First-principles data

An O atom (bonded to 1 In and 2 Zn; 3.81 Å from the defect) at an O vacancy holding one H (charge -1; as H on metal; the missing O was bonded to 2 Ga and 1 Zn; nearest metals Zn at 1.6 Å, Ga at 1.8 Å, Ga at 1.9 Å, Zn at 3.2 Å and In at 3.3 Å) in amorphous InGaZnO4 was studied in HSE06 on r²SCAN geometries (remark: such values missed their lab check; a learned potential made the glass; it may ionize in a larger cell; metals trap two of the electrons, and in HSE06 such forms are almost never as stable as charge +1), where its electric quadrupole coupling constant C_Q of the O-17 nucleus equals 2.74 MHz.